According to r2SCAN+rVV10, a surface Si atom (bonded to N and 2 Si, and to O of the adsorbate; 1.8 Å below the adsorbate-free surface's top heavy atom) beside reacted MoO2Cl2 (split into Cl2MoO (on N) and O (on Si)) on Si(100)-2×1 surface saturated with H–Si–Si–NH2 dimers, all oriented the same way within a row (coverage 0.85 per nm²) (remark: other products may be lower) has a Si-N bond distance of 1.78 Å, a shortest Si–Si bond length of 2.32 Å, a Si-Si bond length (max) of 2.33 Å and a Si–O bond length to the adsorbate of 1.66 Å. According to r2SCAN+rVV10, a Si atom (in C6H16NSi; bonded to N and 2 C, and to O of the surface) of the adsorbed product of the step O-H* + SiMe3(NEt2) → O-SiMe2(NEt2)* + CH4 on (101) surface of α-cristobalite SiO2 with a single-silanol density of 4.9 nm⁻² (coverage 0.61 per nm²) (remark: the product may have lower forms) has a Si-N bond distance of 1.77 Å, a min. Si-C bond distance of 1.85 Å, a d_max(Si–C) of 1.86 Å, a Si(adsorbate)-O(surface) bond distance of 1.64 Å and a height above the topmost non-hydrogen atom of the adsorbate-free surface of 1.6 Å. At the r2SCAN+rVV10 level, a Si atom (bonded to N and 3 C) of intact adsorbed SiMe3(NMe2) on hydroxylated m-HfO2(-111) slab with 2.3 singly coordinated and 2.3 bridge-bonded OH groups per nm² of surface (coverage 0.76 per nm²) shows a Si-N bond distance of 1.83 Å, a min. Si-C bond distance of 1.86 Å, a d_max(Si–C) of 1.88 Å and a height above the topmost non-hydrogen atom of the adsorbate-free surface of 2.0 Å. According to RPBE at r2SCAN's lattice, Si_i in beta-Si3N4 (charge -1, Cs symmetry) has a d(Si–N) at the defect of 2.114 Å. At the r2SCAN+rVV10 level, a Si atom (bonded to N and 3 C) of intact adsorbed SiMe3(NMe2) on bare, unpassivated (110) GaAs (coverage 0.74 per nm²) shows a Si-N bond distance of 1.83 Å, a min. Si-C bond distance of 1.86 Å, a d_max(Si–C) of 1.87 Å and a height above the topmost non-hydrogen atom of the adsorbate-free surface of 3.2 Å. At the r2SCAN+rVV10 level, a Si atom (in C5H16NSi2; bonded to N and 2 C, and to Ru of the surface) of reacted SiMe3(NHSiMe3) (split into C5H16NSi2 (on Ru) and CH3 (on Ru)) on adsorbate-free Ru (0001) facet (coverage 0.99 per nm²) (remark: other products may be lower) shows a Si-N bond distance of 1.81 Å, a min. Si-C bond distance of 1.89 Å, a d_max(Si–C) of 1.90 Å, a Si(adsorbate)-Ru(surface) bond distance of 2.44 Å and a height above the topmost non-hydrogen atom of the adsorbate-free surface of 2.3 Å. At the r2SCAN+rVV10 level, a Si atom (bonded to 2 N and 2 C) of intact adsorbed SiMe2(NMe2)2 on adsorbate-free Ir (111) facet (coverage 0.98 per nm²) shows a Si-N bond distance of 1.81 Å, a min. Si-C bond distance of 1.85 Å, a d_max(Si–C) of 1.88 Å and a height above the topmost non-hydrogen atom of the adsorbate-free surface of 3.2 Å. At the r2SCAN+rVV10 level, a Si atom (bonded to 4 N) of gaseous tetrakis(dimethylamino)silane (Si(NMe2)4) (isolated molecule) shows a Si-N bond distance of 1.72 Å. At the HSE06 at r2SCAN's lattice level, the Li_Ga-Si_Ga associate in GaN (charge -1, Cs symmetry) (remark: further local modes may be missing) shows a length of the shortest Si–N bond at the defect center of 1.722 Å. According to r2SCAN+rVV10, a Si atom (bonded to 2 N and 2 C) of intact adsorbed SiMe2(NMe2)2 on bare AlN(10-10) (coverage 1.08 per nm²) (remark: at best metastable, as a reacted form is lower) has a Si-N bond distance of 1.82 Å, a min. Si-C bond distance of 1.85 Å, a d_max(Si–C) of 1.87 Å and a height above the topmost non-hydrogen atom of the adsorbate-free surface of 2.9 Å.